Calculated properties

- HfTaAlC in P-3m1: PET-OMat-S (machine-learned potential) isotropic shear modulus μ (Hill approximation) 103.7 GPa, E<sub>VRH</sub> 254.4 GPa, elastic tensor component C<sub>11</sub> 286.9 GPa, elastic tensor component C<sub>12</sub> 79.47 GPa, elastic tensor component C<sub>13</sub> 96.66 GPa, elastic tensor component C<sub>33</sub> 275.3 GPa
- tetragonal Mn<sub>3</sub>Cu<sub>3</sub>ZnAl<sub>5</sub> in P4mm, +0.8% uniaxial strain along [100]: PBEsol c 19.68 Å, mass density 6.041 g/cc, average nearest-neighbor distance 2.555 Å, shortest Mn nearest-neighbour distance 2.543 Å, longest Mn–neighbour distance in the first coordination sphere 2.797 Å, ⟨ε<sub>⊥</sub>⟩ -0.297 %
- cubic KBiTi<sub>2</sub>O<sub>6</sub> in Fm-3m, at 2 GPa: GLLB-SC (remark: doubtful) directional harmonic mean hole mass ⟨1/m<sub>h</sub>*⟩⁻¹ 1.635 m_e
- TaCu2Al in P4mm: PET-OMat-S (machine-learned potential) (remark: without LO-TO splitting) maximum zone-center phonon frequency (no LO-TO splitting) 307 cm-1